Computed values

When the 119Sn Mössbauer spectrum of Ag8SnTe6 (Pmn21) is calculated with r2SCAN+rVV10, the Sn isomer shift relative to CaSnO₃ or SnO₂ is 1.84 mm/s, the Sn quadrupole splitting is -0.25 mm/s, the EFG V_zz (Sn) is 2.98 ×10²¹ V/m² and the (V_xx − V_yy)/V_zz at the Sn site is 0.15. We ran r2SCAN+U on BaUNbO₆ (P3̄1c) and found that its U magnetic moment is 0.90 μB.